[DFT (PBEsol)] PtNiGe2 (P2_1/m, monoclinic), (010) facet, 5.4 Å thick layer: γ_surf = 1.54 J/m²
[DFT (PBEsol)] WMo2 (Fmmm), (001) surface, 6.7 Å film: electron work function = 4.77 eV
[HSE06@PBE] ordered W0.5Mo0.5Se2 (C2/m, monoclinic), two-dimensional (2D) nanosheet, 2-layer-thick film: conduction band minimum below the vacuum level = 3.49 eV
[WC] Na3As-type Rb3As (P63/mmc), (0001) surface, 10.9 Å film (remark: doubtful: the gap is so narrow that the bands may be crossed or inverted): theoretical minimum vertical band gap = 0.316 eV
[HSE06+D3(BJ)] trigonal Te (P3121), (10-11) surface, 19.2 Å film: electron work function = 4.97 eV; vs experiment: Te (P3121): work function = 4.72 eV
[DFT (PBEsol)] Ti2InN3 (P-3m1, trigonal), C substituting for N (C_N) (next to 3 In and 3 Ti), site fraction 1/12: average DOS within approximately ±0.4 eV of the Fermi level = 0.281 states/eV per atom
[DFT (PBE)] fluorite-type NiSi2, (110) facet, 7.7 Å thick layer: γ_surf = 1.07 J/m²
[DFT (PBEsol)] TaSi3C4 (P3m1, trigonal), (11-20) facet, 7.8 Å thick layer: mean nearest-neighbour distance = 1.866 Å, z_max − z_min of the slab's atomic positions = 6.650 Å, minimum atomic pair distance r_min = 1.770 Å
[PBE0] ordered In0.2Ga0.8Sb (Cm, monoclinic): theoretical largest gap near E_F = 1.262 eV, theoretical energy of the lowest unoccupied state relative to the highest occupied state = 1.262 eV
[DFT-LDA] B1 PbTe, (001) facet, 19.7 Å thick layer: ionisation energy = 4.98 eV; vs experiment: PbTe (Fm-3m): ionisation energy = 5 eV (sum of gap and electron affinity)
[LAK] Ag3BiSe3 (R3c) (remark: doubtful: it includes the strain energy of another functional's geometry): formation energy from the elements = -0.24 eV atom⁻¹
[PET-OMAD-S (machine-learned potential)] Hg3ZnS2Te2 (Cm, monoclinic): Debye temperature Θ_D from the average sound velocity = 158.1 K